compound	space group	case	functional	remark	result
FeTaS4	P-6m2, hexagonal	neutral Fe monovacancy, 24-atom host supercell	r²SCAN	-	density of states within about 0.4 eV of the Fermi energy 0.544 states/eV per atom; near-EF spin polarization 10.74 %; total magnetization of the cell 6.967 μ_B; max. atomic spin moment ms 2.404 μ_B
In6GaAlN8	P3m1	neutral In vacancy (site 2 of 2), 32-atom cell, from the pure elements	GGA-PBEsol	-	energy of formation 6.11 eV
ordered Na0.5Li0.5YSe2	C2/m, monoclinic	(010) facet, 6.1 Å slab	vdW-DF2	-	ionisation energy 4.38 eV
GeC	P3m1, trigonal	neutral Ge monovacancy (site 3 of 5), 30-atom host supercell	GGA-PBEsol	doubtful: the moment doesn't fit the electron count, so bands are partly filled on this k-mesh	total magnetization of the cell 1.512 μ_B; max. atomic spin moment ms 0.352 μ_B
NbSiC2	-	thin (11-20)-oriented layer, film thickness ~8 Å	GGA-PBE	-	Fermi-level density of states 0.262 states/eV per atom
NaTi2O4	Fd-3m, cubic	-	r²SCAN	-	calculated bandgap 0.00 eV
TiVS2	-	(010) film, about 12 Å thick (on the ordered crystal's own axes), with Cr for the outermost Ti	GGA-PBEsol	doubtful	mean nearest-neighbour distance 2.297 Å; distance between the outermost atomic planes 10.25 Å; distance from a substituent to the closest unsubstituted atom of the slab 2.215 Å
2H-NbS2	P6_3/mmc, hexagonal	-	PBE+D3(BJ)	-	atomic volume 18.7 Å³/atom
C15 HfW2	Fd-3m, cubic	vanadium incorporated on the W sublattice, site fraction 1/16	GGA-PBE	-	density of states within about 0.4 eV of the Fermi energy 0.498 states/eV per atom
Ge4SSe3	Pmc21	-	rev-vdW-DF2	-	atomic volume 22.8 Å³/atom
Ti2ZrNbSi8	Cm, monoclinic	Sb incorporated on the Si sublattice (site 3 of 6), site fraction 1/32	GGA-PBEsol	-	lattice constant a 7.149 Å; lattice constant b 7.219 Å; c-axis lattice parameter 7.157 Å; avg. dopant–NN distance (6 neighbors) 2.654 Å; volumetric strain based on volume per atom 1.616 %
ordered GaP0.2As0.4Sb0.4	R3m, rhombohedral	(11-20) facet, 6.2 Å slab	GGA-PBEsol	-	mean nearest-neighbour distance 2.458 Å; slab thickness between the outermost nuclei 4.921 Å; minimum distance between any two atoms 2.323 Å